First-principles data

## Pt$_3$NiSi$_4$(0 1 2) surface in #11
DFT (r2SCAN) results
r2SCAN E$_{ads}$(H$_2$S, molecular): -0.49 eV